Ta5Au (Cmmm)
functional: HISS
theoretical electronic band gap: 0.00 eV

Hg3S2Se (Cc), (010) surface, 19.0 Å film
functional: HSE06
theoretical electronic band gap: 0.79 eV